{"compound": "(111)-oriented polar orthorhombic Hf0.5Zr0.5O2 (space group Pca2_1) between short-circuited (0001)-oriented ruthenium electrodes", "system": "6 cation planes thick, ordered alloy, hcp Ru strained to fit the film, abrupt single-domain model, polarization counted from cubic fluorite, with W in place of all the outermost cations and 1 O added for each outermost cation at its top interface, polarized away from the top interface", "method": "r2SCAN+rVV10", "remark": "not checked against measurements; the film became distorted at an interface", "out-of-plane polarization in the film's middle as a share of the bulk's [%]": 109}
{"compound": "(001)-oriented polar orthorhombic Hf0.5Zr0.5O2 (space group Pca2_1) between short-circuited (110)-oriented tungsten electrodes", "system": "8 cation planes thick, ordered alloy, at +1% biaxial strain, bcc W strained to fit the film, abrupt single-domain model, polarization counted from cubic fluorite", "method": "r2SCAN+rVV10", "remark": "not checked against measurements", "out-of-plane polarization in the film's middle as a share of the bulk's [%]": 110}